{"compound": "the reaction Mo(CH2CHCH2)Cp(CO)2* → Mo(CH2CHCH2)Cp(CO)* + CO* on Mo(110) precovered with 4.6 H per nm²", "system": "1.75 nm² cell", "method": "optB88-vdW//rev-vdW-DF2", "remark": "the same calculation in rev-vdW-DF2 missed its lab check on clean surfaces' barriers; a bond is so stretched that an adsorbate may be little more than its pieces; an adsorbed state may be short-lived", "activation barrier from the adsorbed reactant [eV]": 0.34}
{"compound": "Zn2Ca", "space_group": "P63/mmc, hexagonal", "system": "r2SCAN structure", "method": "LAK + Boltzmann transport with a constant relaxation time", "remark": "the same calculation in r2SCAN missed its lab check on Hall coefficients for a constant mean free path", "ordinary weak-field Hall coefficient at 295 K (negative if electron-like) (field along a) [×10⁻¹⁰ m³/C]": 1.09, "ordinary weak-field Hall coefficient at 295 K (negative if electron-like) (field along c) [×10⁻¹⁰ m³/C]": 2.07, "ordinary weak-field Hall coefficient at 295 K (negative if electron-like) (averaged over directions) [×10⁻¹⁰ m³/C]": 1.42}